Crystal & Symmetry & Theory & Remark & Result & expt. \\
\hline
BaGeIrO6 & P312 & r2SCAN meta-GGA & - & maximum phonon frequency 730 1/cm; mean phonon frequency 365 1/cm; Debye temp. (from avg. phonon frequency) 701 K; largest phonon band gap 76 1/cm; ZPVE 68.0 meV/atom; c$_v$ at 298 K 0.338 J g⁻¹ K⁻¹ & - \\
aluminium sulfide & Cc & r2SCAN meta-GGA & - & maximum phonon frequency 555 1/cm; highest long-wavelength LO phonon frequency ω$_{LO}$ 555 1/cm; mean phonon frequency 287 1/cm; Debye temp. (from avg. phonon frequency) 550 K; largest phonon band gap 35 1/cm; ZPVE 53.3 meV/atom & - \\
digallium pentatelluride & I4/m & r²SCAN+rVV10 & - & maximum phonon frequency 242 1/cm; mean phonon frequency 116 1/cm; Debye temp. (from avg. phonon frequency) 223 K; largest phonon band gap 29 1/cm; ZPVE 21.6 meV/atom; c$_v$ at 298 K 0.217 J g⁻¹ K⁻¹ & - \\
Cr$_3$NaO$_8$ & C2/m & r²SCAN+U & - & maximum phonon frequency 1057 1/cm; highest long-wavelength LO phonon frequency ω$_{LO}$ 1056 1/cm; mean phonon frequency 415 1/cm; Debye temp. (from avg. phonon frequency) 795 K; largest phonon band gap 308 1/cm; ZPVE 77.1 meV/atom & - \\
orthorhombic cesium lead bromide & - & r²SCAN+rVV10 & - & maximum phonon frequency 155 1/cm; highest long-wavelength LO phonon frequency ω$_{LO}$ 155 1/cm; mean phonon frequency 73 1/cm; Debye temp. (from avg. phonon frequency) 141 K; largest phonon band gap 0 1/cm; ZPVE 13.6 meV/atom & - \\
Ag$_2$SrBaS$_2$F$_2$ & P4mm & r2SCAN meta-GGA & - & maximum phonon frequency 366 1/cm; highest long-wavelength LO phonon frequency ω$_{LO}$ 366 1/cm; mean phonon frequency 155 1/cm; Debye temp. (from avg. phonon frequency) 298 K; largest phonon band gap 0 1/cm; ZPVE 28.8 meV/atom & - \\
CdAg$_4$Ge$_2$S$_7$ & Cc & r2SCAN meta-GGA & - & maximum phonon frequency 423 1/cm; highest long-wavelength LO phonon frequency ω$_{LO}$ 423 1/cm; mean phonon frequency 179 1/cm; Debye temp. (from avg. phonon frequency) 344 K; largest phonon band gap 26 1/cm; ZPVE 33.3 meV/atom & - \\
Lu$_2$CaO$_4$ & Cmcm & r2SCAN meta-GGA & - & maximum phonon frequency 628 1/cm; highest long-wavelength LO phonon frequency ω$_{LO}$ 628 1/cm; mean phonon frequency 298 1/cm; Debye temp. (from avg. phonon frequency) 572 K; largest phonon band gap 0 1/cm; ZPVE 55.4 meV/atom & - \\
ZrSnO4 & I-4m2 & r2SCAN meta-GGA & - & maximum phonon frequency 782 1/cm; highest long-wavelength LO phonon frequency ω$_{LO}$ 770 1/cm; mean phonon frequency 370 1/cm; Debye temp. (from avg. phonon frequency) 710 K; largest phonon band gap 42 1/cm; ZPVE 68.8 meV/atom & - \\
Mg$_4$CuO$_5$ & I4/mmm & r2SCAN meta-GGA & has imaginary modes; may be too low, without LO-TO splitting & maximum phonon frequency 658 1/cm & - \\
PdSe2O5 & C2/c & r²SCAN+rVV10 & - & maximum phonon frequency 842 1/cm; highest long-wavelength LO phonon frequency ω$_{LO}$ 841 1/cm; mean phonon frequency 365 1/cm; Debye temp. (from avg. phonon frequency) 700 K; largest phonon band gap 98 1/cm; ZPVE 67.9 meV/atom & - \\
tetragonal spinel lithium zinc niobate & - & r2SCAN meta-GGA & - & maximum phonon frequency 835 1/cm; highest long-wavelength LO phonon frequency ω$_{LO}$ 835 1/cm; mean phonon frequency 363 1/cm; Debye temp. (from avg. phonon frequency) 696 K; largest phonon band gap 14 1/cm; ZPVE 67.5 meV/atom & - \\
ZnCdTe$_2$ & P-4m2 & r²SCAN+rVV10 & - & maximum phonon frequency 191 1/cm; highest long-wavelength LO phonon frequency ω$_{LO}$ 191 1/cm; mean phonon frequency 114 1/cm; Debye temp. (from avg. phonon frequency) 218 K; largest phonon band gap 0 1/cm; ZPVE 21.2 meV/atom & - \\
Zr$_9$S$_2$ & I4$_1$/amd & r2SCAN meta-GGA & - & maximum phonon frequency 358 1/cm; mean phonon frequency 170 1/cm; Debye temp. (from avg. phonon frequency) 326 K; largest phonon band gap 46 1/cm; ZPVE 31.6 meV/atom; c$_v$ at 298 K 0.291 J g⁻¹ K⁻¹ & - \\
GaMnAg$_2$Se$_4$ & I-4 & r²SCAN+rVV10 & - & maximum phonon frequency 245 1/cm; mean phonon frequency 136 1/cm; Debye temp. (from avg. phonon frequency) 260 K; largest phonon band gap 37 1/cm; ZPVE 25.2 meV/atom; c$_v$ at 298 K 0.291 J g⁻¹ K⁻¹ & - \\
Co$_3$Cr$_4$P$_6$O$_{24}$ & P-1 & r²SCAN+U & - & maximum phonon frequency 1262 1/cm; highest long-wavelength LO phonon frequency ω$_{LO}$ 1259 1/cm; mean phonon frequency 501 1/cm; Debye temp. (from avg. phonon frequency) 962 K; largest phonon band gap 235 1/cm; ZPVE 93.2 meV/atom & - \\
USb$_2$O$_6$ & C2/m & r²SCAN+rVV10 & - & maximum phonon frequency 901 1/cm; highest long-wavelength LO phonon frequency ω$_{LO}$ 901 1/cm; mean phonon frequency 326 1/cm; Debye temp. (from avg. phonon frequency) 625 K; largest phonon band gap 32 1/cm; ZPVE 60.6 meV/atom & - \\
spinel CdTm$_2$S$_4$ & - & r2SCAN meta-GGA & - & maximum phonon frequency 346 1/cm; mean phonon frequency 182 1/cm; Debye temp. (from avg. phonon frequency) 348 K; largest phonon band gap 24 1/cm; ZPVE 33.8 meV/atom; c$_v$ at 298 K 0.279 J g⁻¹ K⁻¹ & - \\
CoSF & P2/m & r2SCAN meta-GGA & - & maximum phonon frequency 440 1/cm; mean phonon frequency 259 1/cm; Debye temp. (from avg. phonon frequency) 497 K; largest phonon band gap 0 1/cm; ZPVE 48.2 meV/atom; c$_v$ at 298 K 0.591 J g⁻¹ K⁻¹ & - \\
SnCrKS$_4$ & Pm & r2SCAN meta-GGA & - & maximum phonon frequency 365 1/cm; mean phonon frequency 209 1/cm; Debye temp. (from avg. phonon frequency) 401 K; largest phonon band gap 0 1/cm; ZPVE 38.9 meV/atom; c$_v$ at 298 K 0.469 J g⁻¹ K⁻¹ & - \\
β-CsBiS2 & P21/c & r²SCAN+rVV10 & - & maximum phonon frequency 326 1/cm; highest long-wavelength LO phonon frequency ω$_{LO}$ 326 1/cm; mean phonon frequency 127 1/cm; Debye temp. (from avg. phonon frequency) 243 K; largest phonon band gap 19 1/cm; ZPVE 23.6 meV/atom & - \\
SrMgS$_2$O$_8$ & R-3 & r2SCAN meta-GGA & - & maximum phonon frequency 1225 1/cm; highest long-wavelength LO phonon frequency ω$_{LO}$ 1224 1/cm; mean phonon frequency 497 1/cm; Debye temp. (from avg. phonon frequency) 953 K; largest phonon band gap 341 1/cm; ZPVE 92.4 meV/atom & - \\
Ag$_2$SrGe$_2$ & I4/mmm & r2SCAN meta-GGA & - & maximum phonon frequency 232 1/cm; mean phonon frequency 116 1/cm; Debye temp. (from avg. phonon frequency) 223 K; largest phonon band gap 52 1/cm; ZPVE 21.6 meV/atom; c$_v$ at 298 K 0.270 J g⁻¹ K⁻¹ & - \\
Ni & Fm-3m & r2SCAN meta-GGA & - & maximum phonon frequency 304 1/cm; mean phonon frequency 209 1/cm; Debye temp. (from avg. phonon frequency) 401 K; largest phonon band gap 0 1/cm; ZPVE 38.8 meV/atom; c$_v$ at 298 K 0.389 J g⁻¹ K⁻¹ & Debye temperature = 450 K (calorimetric, low-temperature limit) \\
beta-manganese dioxide & P4$_2$/mnm & r²SCAN+U & - & maximum phonon frequency 813 1/cm; mean phonon frequency 445 1/cm; Debye temp. (from avg. phonon frequency) 853 K; largest phonon band gap 42 1/cm; ZPVE 82.7 meV/atom; c$_v$ at 298 K 0.589 J g⁻¹ K⁻¹ & - \\
ZrGeSb & P4/nmm & r2SCAN meta-GGA & - & maximum phonon frequency 218 1/cm; mean phonon frequency 150 1/cm; Debye temp. (from avg. phonon frequency) 288 K; largest phonon band gap 0 1/cm; ZPVE 27.9 meV/atom; c$_v$ at 298 K 0.250 J g⁻¹ K⁻¹ & - \\
copper magnesium tin selenide & I-42m & r2SCAN meta-GGA & may be too low, without LO-TO splitting & maximum phonon frequency 302 1/cm & - \\
tetragonal LaVO4 & I41/amd & r2SCAN meta-GGA & - & maximum phonon frequency 942 1/cm; highest long-wavelength LO phonon frequency ω$_{LO}$ 942 1/cm; mean phonon frequency 368 1/cm; Debye temp. (from avg. phonon frequency) 705 K; largest phonon band gap 263 1/cm; ZPVE 68.4 meV/atom & - \\
GaSrAsO & P6$_3$mc & r2SCAN meta-GGA & - & maximum phonon frequency 645 1/cm; mean phonon frequency 218 1/cm; Debye temp. (from avg. phonon frequency) 417 K; largest phonon band gap 164 1/cm; ZPVE 40.5 meV/atom; c$_v$ at 298 K 0.359 J g⁻¹ K⁻¹ & - \\
Ti$_2$FeBa$_4$O$_{10}$ & Cmce & r²SCAN+U & - & maximum phonon frequency 799 1/cm; mean phonon frequency 310 1/cm; Debye temp. (from avg. phonon frequency) 594 K; largest phonon band gap 30 1/cm; ZPVE 57.6 meV/atom; c$_v$ at 298 K 0.397 J g⁻¹ K⁻¹ & - \\
Cs3B6H12Se4Br & P63mc & r2SCAN meta-GGA & - & maximum phonon frequency 2550 1/cm; highest long-wavelength LO phonon frequency ω$_{LO}$ 2550 1/cm; mean phonon frequency 795 1/cm; Debye temp. (from avg. phonon frequency) 1525 K; largest phonon band gap 1320 1/cm; ZPVE 147.8 meV/atom & - \\
Ga$_3$Ca$_5$ & I4/mcm & r2SCAN meta-GGA & - & maximum phonon frequency 223 1/cm; mean phonon frequency 126 1/cm; Debye temp. (from avg. phonon frequency) 242 K; largest phonon band gap 16 1/cm; ZPVE 23.5 meV/atom; c$_v$ at 298 K 0.471 J g⁻¹ K⁻¹ & - \\